Computed values

β-Be3N2; r2SCAN+D4; lowest optical phonon frequency at Γ (imaginary shown as negative) 250.6 1/cm; mean electronic dielectric constant ε_∞ 4.484; mean long-wavelength refractive index 2.118; birefringence (n_e − n_o) 0.173
Ba2SrIn (space group P4/mmm); DFT (PBEsol); D(E) averaged from about 0.2 eV below to about 0.2 eV above E_F 0.991 states/eV per atom; mean magnitude of the group velocity on the Fermi surface 2.717 10⁵ m/s; isotropic shear modulus μ (Hill approximation) 9.52 GPa; E_Hill 23.43 GPa; elastic stiffness constant C11 28.06 GPa; elastic stiffness constant C12 7.95 GPa
Pt3Rh (space group P-6m2), at the lattice parameters of Pt3Au; r2SCAN meta-GGA; average distance from each atom to its closest neighbor 2.775 Å; Rh-site bond length averaged over the 12 nearest neighbours 2.788 Å
TiSiO4 (space group I-4); DFT (PBEsol) (remark: doubtful); electron effective mass m* 3.62 m_e
YZnPO (space group R-3m); r2SCAN meta-GGA; atomic volume 16.4 Å³ per atom
Mo3B4 (space group Immm); PBEsol+DMFT; largest screened d-shell local moment in the paramagnetic phase 0.099 μB; largest instantaneous d-shell magnetic moment 1.722 μB; ratio of the quasiparticle effective mass to the band mass 1.090
V3CrRu4 (space group Im-3m); r2SCAN meta-GGA (remark: doubtful); atomic volume 13.5 Å³ per atom
BaMg2S3 (space group Immm); PET-OMat-S (machine-learned potential); bulk modulus B 53 GPa
SrCa2PbTe3Se (space group Pm); DFT (PBEsol); bulk modulus B 41 GPa
Sn2ZrSe6 (space group R-3); SevenNet-l3i5 (machine-learned potential) (remark: doubtful: it includes the strain energy of another functional's geometry); formation energy from the elements -0.66 eV/atom
LiBaInSb2 (space group I-4m2); B3PW91; calculated min. direct gap 0.780 eV
Cs2PtCl2Br2 (space group Pmm2); DFT-LDA; calculated energy band gap 1.71 eV
W2CuAl (space group Pmmm); BEEF-vdW; D(E) averaged from about 0.2 eV below to about 0.2 eV above E_F 0.484 states/eV per atom
YBO3 (space group P21/m); DFT (PBEsol); density ρ 4.460 g/cm^3; average distance from each atom to its closest neighbor 1.540 Å; cell parameter a 3.902 Å; cell parameter along the b axis 4.947 Å; lattice parameter c 5.991 Å; β (conventional cell) 108.0 °
LiCdInSe3 (space group Cm), (001) biaxial strain, ε = -1.2%; MACE-MPA-0 (machine-learned potential); strain-induced change in total energy 1.289 meV per atom; mean in-plane stress (negative in compression) -0.619 GPa
Cd3Mn3Se4Te2 (space group P3m1); r2SCAN meta-GGA (remark: not the ground state); max. atomic spin moment m_s 4.537 μB
Ag3Au2Sn (space group C2); MACE-MPA-0 (machine-learned potential); atomic volume 18.9 Å³ per atom
ordered CuS0.5Te0.5 (space group P-4m2), (100) biaxial strain, ε = +0.8%; DFT-LDA; atomic volume 19.9 Å³ per atom
KSrSb (space group P4/nmm), on the lattice of KCaSb; HSE06 hybrid DFT; average distance from each atom to its closest neighbor 3.285 Å; Sr-site bond length averaged over the 4 nearest neighbours 3.245 Å
WC-type ZrSe (space group P-6m2); DFT (PBEsol); atomic volume 19.4 Å³ per atom
BeCd4Se5 (space group I-4); DFT (PBEsol); hole eff. mass (directional harmonic avg.) 0.220 m_e; isotropic shear modulus μ (Hill approximation) 19.98 GPa; E_Hill 53.60 GPa; elastic stiffness constant C11 77.53 GPa; elastic stiffness constant C12 42.17 GPa
Zn5CdO6 (space group R32); DFT (PBEsol); largest normal-mode wavenumber at the simulation cell's Brillouin-zone center 574.7 1/cm
SrLaZr2O6 (space group I-42m); r2SCAN+rVV10; atomic volume 13.8 Å³ per atom
MgB2GeN4 (space group I-42m); PET-OMat-S (machine-learned potential); isotropic shear modulus μ (Hill approximation) 133.1 GPa; E_Hill 335.1 GPa; elastic stiffness constant C11 334.0 GPa; elastic stiffness constant C12 173.8 GPa; elastic stiffness constant C13 161.5 GPa; elastic stiffness constant C33 434.4 GPa
Lu2AgSn (space group Fm-3m), at the lattice parameters of Y2AgSn; HSE06 hybrid DFT; calculated energy band gap 0.00 eV
Sc3GaAl2N6 (space group P3m1); MACE-MPA-0 (machine-learned potential); isotropic shear modulus μ (Hill approximation) 59.87 GPa; E_Hill 159.6 GPa; elastic stiffness constant C11 253.2 GPa; elastic stiffness constant C12 114.4 GPa; elastic stiffness constant C13 119.2 GPa; elastic stiffness constant C33 223.0 GPa
RbKCsRhH6 (space group P3m1); HISS+SOC; calculated min. direct gap 3.467 eV
HfRh2Pt (space group P4/mmm); PBEsol+SOC; D(E) averaged from about 0.2 eV below to about 0.2 eV above E_F 0.642 states/eV per atom
GaNbO4 (space group F-43m); DFT (PBEsol); lowest optical phonon frequency at Γ (imaginary shown as negative) 24.82 1/cm; mean electronic dielectric constant ε_∞ 2.443; mean long-wavelength refractive index 1.563; birefringence (n_e − n_o) 0.000
La3AuGa2 (space group P4/mmm); DFT (PBEsol); D(E) averaged from about 0.2 eV below to about 0.2 eV above E_F 0.832 states/eV per atom; isotropic shear modulus μ (Hill approximation) 21.37 GPa; E_Hill 57.50 GPa; elastic stiffness constant C11 82.96 GPa; elastic stiffness constant C12 53.76 GPa; elastic stiffness constant C13 53.76 GPa
Cs2SrPbBi2 (space group P-4m2); DFT (PBEsol); bulk modulus B 16 GPa
LaGa2Sb (space group P4/mmm); HSE12s (remark: doubtful); mean magnitude of the group velocity on the Fermi surface 6.334 10⁵ m/s